First-principles data

formula	space group	functional	theoretical density [g/cm³]	⟨dNN⟩ [angstrom]	unit-cell parameter a [angstrom]	average distance d_avg from As to the 8 nearest atoms [angstrom]	average distance d_avg from P to the 8 nearest atoms [angstrom]
Li4Zn4As3P	P-43m	PBE	4.382	2.536	5.911	2.571	2.526